| Compound | Symmetry | System | Method | Remark | Energy relative to the ordered Fm-3m structure [meV/atom] |
|---|---|---|---|---|---|
| Cs2AgBiCl6 | P4/mmm | P4/mmm order with 67% unlike pairs | optB88-vdW | doubtful: it includes the strain energy of another functional's geometry | 36.30 |
| TiCu2Al | P4/mmm | ordered P4/mmm structure with 67% unlike-atom pairs | RPA@PBEsol | doubtful: it includes the strain energy of another functional's geometry | 137.4 |
| K2ZrTaN6 | P4/mmm | ordered P4/mmm structure with 33% unlike-atom pairs | rMS-RPBEl | doubtful: it includes the strain energy of another functional's geometry | 24.44 |
| Ir2ZnAl | Pm-3m | - | rVV10 | doubtful: it includes the strain energy of another functional's geometry | -7.490 |
| GdAg2In | P4/mmm | P4/mmm order with 67% unlike pairs | HISS | doubtful: it includes the strain energy of another functional's geometry | 189.5 |
| Ir2HgGa | P42/mmc | - | LDA | doubtful: it includes the strain energy of another functional's geometry | -27.03 |
| Ba2TiSnO6 | P4/mmm | P4/mmm order with 33% unlike pairs | PET-OMat-S+D3(BJ) (machine-learned potential) | - | 12.49 |
| ScAgIn2 | P4/mmm | ordered P4/mmm structure with 33% unlike-atom pairs | RPA@r2SCAN | doubtful: the cells may differ in a second way, such as a distortion that only some of them made, so their differences needn't come from the stated change | -60.00 |